Simulation summary

SiC (polytype 3C, space group F-43m, dopant Ti, C-site dopant occupancy 3.12%, concentration 1.5×10²¹ cm⁻³), periodic doping, neutral charge state, lattice vectors held at pristine r2SCAN values, 3m symmetry at the dopant, SOC off by r2SCAN (remark: not checked against measurements) → computed lowest in-gap impurity band centre, E − E_VBM 1.19 eV, computed onset of the lowest impurity band in the gap relative to E_VBM 1.02 eV, computed top of the lowest impurity band in the band gap, measured from the valence band maximum 1.34 eV, filling of the lowest impurity band in the gap 100 %, titanium share of the lowest impurity-derived band in the band gap 45 %, projection onto Ti's neighbours of the lowest-lying in-gap impurity band 22 %
C₂H₄-covered Rh(100), supercell area of 1.16 nm² by r2SCAN+rVV10//rev-vdW-DF2 → mean adsorption energy (per adsorbate, negative for favorable adsorption) at a surface density of 6.0 nm⁻² -1.39 eV, mean adsorption energy (per adsorbate, negative for favorable adsorption) at a surface density of 6.9 nm⁻² -1.18 eV
3-atom cobalt cluster on the bare (110) surface of rutile TiO₂, most stable three-dimensional or standing geometry by r2SCAN+rVV10 (remark: the lowest form lies wholly beneath the top layer; depends on the slab's thickness) → closest Co···Co contact within the cluster 2.27 angstrom, closest contact with a surface O atom 2.01 angstrom, Bader net charge on the supported cluster (positive = electron-deficient) 1.26 e, cluster net spin magnetic moment from Hirshfeld analysis 6.3 Bohr magnetons, cluster/support interaction energy with the isolated cluster kept at its adsorbed geometry (positive for attraction) 5.09 eV
amorphous ternary oxide containing indium and zinc in a mole ratio of 1 to 1, Zn atom (neighbours O at 1.97, 1.99, 2.01 and 2.13 Å; nearest metal Zn at 2.85 Å; 2.23 Å from the defect) at interstitial H (charge +1; as a hydroxyl; nearest metals Zn at 2.2 Å, In at 2.6 Å, In at 2.7 Å, In at 2.7 Å and In at 2.9 Å) by r2SCAN ΔSCF (remark: not checked against measurements; a learned potential made the glass; without the cell's charged background, about 0.2 eV higher per unit of positive charge) → E_B(Zn 2p) − ⟨E_B(Zn 2p, defect-free film)⟩ 0.31 eV
aqueous OH⁻ cleaving the Si-Si bond of SiH(OH)-SiH₂ in the ring SiH(OH)(SiH₂)₄ (amorphous Si, cluster model), 3 additional explicit water molecules, 1 M etchant, associative mechanism by ωB97M-V/SMD//B3LYP-D4 (remark: this method missed its lab check; no saddle was found, so a constrained structure stands in for it) → TS2 electronic energy referenced to the free reactants (Si-Si bond-breaking step) -70.2 kJ mol⁻¹
h-BN (P63/mmc), Al on B's site next to B on N's site, at the measured lattice, charge -2, atom: N with 2 B at 1.41 Å and 1 Al at 1.77 Å, 1.8 Å from the defect by r2SCAN → QTAIM atomic charge of N in the ground state -2.26 e, shift in the QTAIM atomic charge of N from its value in the defect-free crystal -0.04 e
elementary step N₂O* → NO* + N* on CH₂CHCHCH₂-covered Mo(110) with 1.8 preadsorbed CH₂CHCHCH₂ per nm², supercell area of 1.12 nm² by rev-vdW-DF2 (remark: this method missed its lab check on clean surfaces' barriers; the layer rearranges into a higher form than its reference, and a lower one may exist; an adsorbed state may be short-lived; it may split as it lands; the layer has a lower arrangement that the search missed) → intrinsic activation energy of the surface step, from the adsorbed reactant 0.43 eV
4H-CSi (P6₃mc, No. 186), substitutional P impurity at the C site paired with a substitutional Mg impurity at the Si site, 4H polytype, charge 0, spin 1/2, on the quasi-cubic site of C and the quasi-cubic site of Si, about Cs symmetry, nucleus: Si with 3 C at 1.86 to 1.88 Å and 1 P at 2.15 Å, 5.21 Å from the atom with the most spin by HSE06 (remark: the isotropic part lacks core polarization) → A_iso(²⁹Si) -3.87 MHz, b(²⁹Si) (A∥ = a + 2b) -2.18 MHz
wurtzite GaN (P6₃mc, No. 186), substitutional Zn impurity at the Ga site paired with a substitutional F impurity at the N site, in the q = -1 charge state by r2SCAN (remark: such values missed their lab check) → N 1s E_B(defective) − E_B(pristine) in the initial-state picture for an atom 2.5 Å from the defect centre -0.95 eV, N 1s E_B(defective) − E_B(pristine) in the initial-state picture for an atom 2.7 Å from the defect centre -0.67 eV, N 1s E_B(defective) − E_B(pristine) in the initial-state picture for an atom 2.8 Å from the defect centre -0.61 eV, N 1s E_B(defective) − E_B(pristine) in the initial-state picture for an atom 2.9 Å from the defect centre -0.42 eV, N 1s E_B(defective) − E_B(pristine) in the initial-state picture for an atom 3.0 Å from the defect centre -0.44 eV, N 1s E_B(defective) − E_B(pristine) in the initial-state picture for an atom 3.6 Å from the defect centre -0.27 eV
Pd₂Si (P6̄2m, No. 189), vacancy-assisted Sc migration, on the Pd sublattice, in a pair with one Pd vacancy by r2SCAN → Bader charge of Sc in the lowest-energy configuration 1.66 e, local magnetic moment on Sc in the most stable configuration 0 Bohr magnetons, defect-induced volume change upon relaxation, lowest-energy state -0.8 Å3, shortest Sc-Pd distance in the lowest-energy state 2.79 angstrom, shortest Sc-Si distance in the lowest-energy state 2.84 angstrom
Ta (Im3̄m, No. 229), interstitial N atom, preferred site, N with 6 Ta nearest neighbors, NH₃ as N source and H₂ as by-product by r2SCAN (remark: this method missed its lab check on heats of solution) → heat of solution without zero-point correction -1.95 eV, solution energy E_sol including zero-point energy -2.36 eV
bixbyite In₂O₃ (Ia3̄, No. 206), substitutional Si impurity at the In site paired with a substitutional N impurity at the O site, charge +4, C1 symmetry, local vibrational mode: the 2nd highest of 6 found about its light atoms, mainly a stretch of O-Si by PBEsol at r2SCAN's lattice (remark: its lab check passed, but had no case like this; the defect has a further local mode, which wasn't calculated) → harmonic frequency ω 954 1/cm
m-HfO₂(1̄11) surface, adsorbate-free, reaction N2H4 → NHNH2* + H* (dissociative adsorption), cell area 1.31 nm² by RPBE//r2SCAN+rVV10 (remark: not checked against measurements) → ΔE_ads of the pre-reaction complex (negative when bound) -0.95 eV, energy of reaction from isolated reactants to product -0.15 eV, ΔE from the isolated reactants to the product at the lowest-energy site found -0.70 eV
diamond-cubic Ge (Fd3̄m, No. 227), B–vacancy pair, spin-polarized, total moment 1 μB at charge state -2 and 0 μB at charge state -3 by r2SCAN (remark: the pair isn't bound at some charges; less sure for a partly filled level; depends on the cell's size; one charge would lose its carrier to a band; this method missed its lab check) → (3−/2−) level relative to the valence band maximum 0.49 eV, (3−/2−) level's depth below the conduction band minimum -0.05 eV
the gas-phase dissociative ionization e⁻ + SbMe2(NEt2) → SbMe(NEt2)⁺ + CH3 + 2 e⁻ by B2GP-PLYP-D3(BJ)//ωB97X-D3(BJ) (remark: not checked against measurements) → thermochemical threshold at 0 K 8.50 eV
bare Au(111) surface, band of the skeletal bend at N bonded to two Au and two C (mixed with the rock of CH3 bonded to N; the higher in wavenumber of 2 such; one mode per cell) at the reacting site after the step SiMe3(NMe2) → SiMe3* + NMe2*, 1.2 nm² surface cell by r2SCAN+rVV10 (remark: the real surface's full reconstruction is left out; the product may have lower forms) → relative contribution of the named vibration to the band 58 %
otherwise H-covered Si(110), band of the symmetric Si-Cl stretch of Cl bonded to Si (one mode per cell) at the reacting site after the step SiHCl3(g) → SiHCl2* + Cl* (at two bonded surface atoms (bare Ge and bare Ge)), 1.3 nm² cell by PBEsol (remark: not checked against measurements; the product may have lower forms) → infrared intensity per cell for polarization perpendicular to the surface 36 km/mol
amorphous ternary oxide containing indium and gallium in a mole ratio of 1 to 2, O atom (bonded to 2 In and 1 Ga; 2.61 Å from the defect) at an O vacancy with one H 4.3 Å away (charge +1; as H on metal; the missing O was bonded to 1 In and 2 Ga; the metals nearest to the vacant site are Ga at 1.9 Å, In at 2.0 Å, Ga at 2.3 Å, In at 2.9 Å and Ga at 3.5 Å) by LAK on r2SCAN geometries (remark: such values missed their lab check; a learned potential made the glass) → oxygen-17 quadrupolar coupling C_Q 3.97 MHz
a-In–Ga–Zn–O with cation ratio In:Ga:Zn = 1:4:1, In atom (neighbours O at 2.02, 2.06, 2.07 and 2.08 Å; nearest metal Ga at 3.32 Å), quenched, defect-free, sample ID 6 by HSE06 ΔSCF on r2SCAN geometries (remark: not checked against measurements; a learned potential made the glass) → E_B(In 3d) − ⟨E_B(In 3d, defect-free film)⟩ 0.25 eV
a regular Si-Si bond with added 2 H near the interface of SiO2 on Si0.75Ge0.25(001) strained to Si, 1.5 Å into the Si0.75Ge0.25 from interface 1 by TASK (remark: one site in one model; shallow levels aren't counted; includes a wider rearrangement of the stack; its depth differs with its charge) → charge state with the lowest formation energy at every Fermi level in the Si₀.₇₅Ge₀.₂₅ gap 0.00 e
Si–C bond cleavage in the low-k organosilicate cluster model Si(OH)F₂–CH₃ by OH⁻ with N(CH₃)₄⁺ in aqueous solution, 3 additional explicit water molecules, 1 M preassociated etchant, associative pathway by LC-ωPBE-D3(BJ)/SMD//B3LYP-D4 (remark: this method missed its lab check) → ΔG(separated reactants → reactant complex) at 25 °C -28.1 kJ mol⁻¹, ΔG‡(TS1) relative to separated reactants (Si–O formation + 2 H transfers, 25 °C) 38.8 kJ mol⁻¹, Gibbs energy of the addition intermediate at 25 °C measured from the isolated reactants -26.8 kJ mol⁻¹, G(TS2) − ΣG(isolated reactants) for Si–C bond breaking with H transfer at 25 °C 116.8 kJ mol⁻¹, ΔG_PC relative to isolated reactants (T = 25 °C) -130.3 kJ mol⁻¹
a-In–Ga–Zn–O with cation ratio In:Ga:Zn = 1:3:6, Ga atom (neighbours O at 1.86, 1.88 and 1.91 Å; nearest metal Ga at 2.68 Å; 4.28 Å from the defect) with the most spin in its sphere at an O vacancy holding one H (charge 0; as H on metal; the missing O was bonded to 1 Ga and 3 Zn; nearest metals Zn at 1.5 Å, Ga at 2.0 Å, Zn at 2.5 Å, Ga at 3.1 Å and Zn at 3.1 Å) by r2SCAN (remark: a learned potential made the glass; this form is never the stable one in HSE06) → s-projected atomic spin population (PAW sphere) 0.113 electrons, p contribution to the atom's net spin in its projector augmented-wave (PAW) sphere 0.109 electrons, atomic d spin population ρ_d within the PAW radius 0.005 electrons
OsSi (Pm3̄m, No. 221), Si vacancy paired with an interstitial O atom by PBEsol + defect scattering theory (remark: not checked against measurements; spin-orbit coupling would change it) → residual resistivity increase per at.% of defects, dilute limit 46.2 μΩ cm per at.%
regular Si-O bond near the Al₂O₃/Si(001) interface, 0.0 Å into the Si from interface 1, the upper (001) face of Si against Al2O3, total charge 0, reaction: Si-O + HF → Si-F + H-O by HSE06 (remark: one path at one site in one model; not checked against measurements) → initial-state energy, E_IS, with the lone neutral site and HF in the gas phase as the energy zero -0.36 eV, apparent activation energy relative to the separated neutral site and gas-phase HF 2.01 eV, energy of the final state with respect to the neutral site plus free HF 1.01 eV